Intact adsorbed tBuOH on clean Mo(110) (coverage 0.89 per nm²) was studied in r²SCAN on r²SCAN+rVV10 geometries, where its work function with the adsorbate equals 3.49 eV.